formula; space group; case; method; calculated bandgap energy [eV]
Cd₃GeS₃Te; Amm2; -4.5% biaxial strain in the (001) plane, other dimensions held; DD-r2SCANH; 1.7
Pb₄GeSe₂Te₃; I4mm; -; r2SCAN+rVV10; 0.9
C₄H₆N₆Se₃; C2/c; -; HSE06+D3(BJ); 2.0
ordered CoPTe₀.₆₂₅Se₀.₃₇₅; P1; -2% biaxial strain in the (001) plane; TPSSh; 1.0
TiMoFe2As4; Pm; on the lattice of CrMoFe2As4; HSE06; 0.0
ZrPdGe; P6₃mc; -; HSE06; 0.0
ordered RbK₀.₅Na₀.₅CuSb; Pm; on the lattice of Rb2KNaCu2As2; PBEsol0; 2.2
Mg₃CdBeSeTe₄; Cm; -; DD-RSH-CAM; 2.7
Si₃GeSn₂; P3m1; -1% biaxial strain in the (0001) plane; LAK; 0.0
Co4PdCu; P-6; +1.6% uniaxial strain along [11-20], other dimensions held; HSE06; 0.0
ordered Ge₀.₅Si₃.₅C; Imm2; -; r2SCAN-L; 0.0
pyrite-type SiN₂; -; -2.4% biaxial strain in the (001) plane; DD-PBE0; 7.2
Ni₃CuSn₃; Cm; -; HSE12s; 0.0
KTlZn₂As₂; P-3m1; on the lattice of KTlZn2P2; r2SCAN-L; 0.4
Au₅Zn₃; P4/mmm; at 5 GPa; optPBE-vdW; 0.0
ordered Mg₀.₄Hg₀.₆Te; I-4m2; -; WC; 0.2